First-principles data

(11-20)-oriented wurtzite Si0.5Ge0.5 surface [P63mc, No. 186], H-capped slab of thickness 7.9 Å | rev-vdW-DF2 (remark: doubtful: it includes the strain energy of another functional's geometry) | γ (relative to bulk and molecular H2) 0.378 J/m²
diamond-cubic Ge [Fd-3m], (111) surface, 13.0 Å film, hydrogen-capped | PBE+D3 | γ (relative to bulk and molecular H2) 0.412 J/m²
2H-SiC [P63mc], (10-10) surface, 5.4 Å film, hydrogen-capped | PET-OMAD-S (machine-learned potential) | γ (relative to bulk and molecular H2) -0.023 J/m²